Crystal	Case	Functional	Remark	Rhodium self-interstitial migration barrier, [-101] direction [eV]	Rhodium self-interstitial migration barrier, [1-21] direction [eV]
Rh self-diffusion along the coincidence interface of Rh(111) with O-terminated α-quartz SiO2(0001)	matched at 13:4 surface cells, rotated by 13.9°, SiO2 strained by -1.5% and -1.5%	DFT-PBEsol	the same calculation in r2SCAN missed its lab check; an idealized interface; metastable, as the host can rebuild around the defect	2.16	2.16